DFT results

PET-OMAD-S+D3(BJ) (machine-learned potential) gives kesterite-type Ag$_{2}$ZnGeSe$_{4}$ a formation energy from the elements of -0.2 eV per atom. r2SCAN+D3(BJ) gives NbW$_{2}$S$_{4}$Te$_{2}$ (Cm) a formation energy from the elements of -0.8 eV per atom. HSE predicts that Ga$_{4}$NAs$_{3}$ (Cm) has a formation energy from the elements of -0.3 eV per atom. r2SCAN-L gives Heusler TiPd$_{2}$Sn a formation energy from the elements of -0.5 eV per atom. r²SCAN gives YNbP$_{2}$ (R-3m) a formation energy from the elements of -1.3 eV per atom. r²SCAN predicts that ScTlGeCl6 (P312) has a formation energy from the elements of -1.7 eV per atom. r²SCAN predicts that ZrWTi$_{2}$Si$_{4}$ (Pm) has a formation energy from the elements of -0.6 eV per atom. r²SCAN gives NiAs-type CoS (P63/mmc) a formation energy from the elements of -0.3 eV per atom. In the lab, it shows a formation enthalpy of -20.2 kcal/mol (298 K).